1. amorphous In-Ga-Zn oxide (In:Ga:Zn = 4:2:3), O atom (bonded to 2 In and 1 Zn; 3.05 Å from the defect) at an O vacancy (charge +2; the missing O was bonded to 4 In; nearest metals In at 2.3 Å, In at 2.5 Å, In at 2.6 Å, Zn at 3.2 Å and In at 3.4 Å): HSE06 on r2SCAN geometries (remark: such values missed their lab check; a learned potential made the glass) ¹⁷O C_Q -4.49 MHz